Computed values

- O vacancy close to the SiO2/GaN interface for the two polar orientations of GaN, a-SiO2/GaN(0001) Ga-face, interface 1, 1.2 Å into the a-SiO2, site bonded to 1 Ga and 1 Si: TASK (remark: one site in one model; the same calculation in HSE06 missed its lab check) transition level above valence band of GaN (+2/0) 1.72 eV